First-principles data

Cu$_{2}$GeS$_{3}$ (Cm), substitutional Ru on the Ge site, 1 out of 5 by HSE => density of states within about 0.4 eV of the Fermi energy 0.048 states/eV per atom
CoHfSi (Pnma), neutral interstitial Si, supercell size: 24 atoms, reference: pure elements by HSE (remark: doubtful: it includes the strain energy of another functional's geometry) => defect formation energy 2.42 eV
(110) Ag$_{4}$Pd$_{5}$Pt surface (P4/mmm), d$_{slab}$ = 7.9 Å by GGA-PBEsol => specific surface energy 1.60 J m⁻²
Ti2Te3 (C2/m) by MS-B86bl => density of states within about 0.2 eV of the Fermi energy 0.701 states/eV per atom
Ca2ScSbO6 (P21/c), Bi substituting for Sb, 1 in 4 by r²SCAN (remark: doubtful) => substitution energy 2.94 eV
(10$\bar{1}$0) Cu$_{6}$La$_{2}$Sr surface (P6/mmm), d$_{slab}$ = 12.8 Å by r²SCAN => mean nearest-neighbour distance 2.664 Å, film thickness measured between the outermost atomic centers 10.63 Å, minimum nearest-neighbour distance 2.442 Å
triclinic CuWO4 (P-1) by HISS (remark: not the ground state) => total magnetic moment per atom 0.17 μB/atom
N$_{8}$ReSi$_{5}$ (P1), near configuration by DFT-LDA (remark: doubtful: it includes the strain energy of another functional's geometry) => E$_{int}$ of the pair (< 0 for attraction) -1.913 eV
Nb4Mo (I4/m), (110) surface, 5.1 Å film by DFT-LDA (remark: doubtful: it includes the strain energy of another functional's geometry) => specific surface energy 2.99 J m⁻²
Ga$_{2}$In (Fd$\bar{3}$m), substitutional Hg on the In site, 1 out of 8 by MACE-MPA-0 (machine-learned potential) => substitution energy 0.17 eV
Ti8Al3 (C2/m), neutral Al vacancy (next to 12 Ti), 33-atom cell, Al-rich by r2SCAN+rVV10 => defect formation energy 3.76 eV
BC$_{4}$NbZr$_{5}$ (C2/m) by r²SCAN => ρ 6.502 g/cm3, mean nearest-neighbour distance 2.294 Å, unit-cell edge length a 10.53 Å, lattice constant b 4.690 Å, c-axis length 6.628 Å, β (conventional cell) 108.4 deg